Simulation summary

We ran r2SCAN meta-GGA on Al11O15N in P1 (remark: signs depend on the cell's orientation) and found that its nonlinear optical coefficient d33 is -0.19 pm/V, its nonlinear optical coefficient d16 is -0.15 pm/V, its nonlinear optical coefficient d23 is 0.09 pm/V, its nonlinear optical coefficient d31 is 0.05 pm/V, its nonlinear optical coefficient d12 is 0.05 pm/V and its nonlinear optical coefficient d22 is -0.05 pm/V. We ran r2SCAN meta-GGA on TiZr2Pb3O9 in Cm (remark: signs depend on the cell's orientation) and found that its nonlinear optical coefficient d32 is -7.81 pm/V, its nonlinear optical coefficient d31 is -6.33 pm/V, its nonlinear optical coefficient d11 is 4.44 pm/V, its nonlinear optical coefficient d12 is -0.95 pm/V, its nonlinear optical coefficient d13 is 0.84 pm/V and its nonlinear optical coefficient d33 is -0.16 pm/V.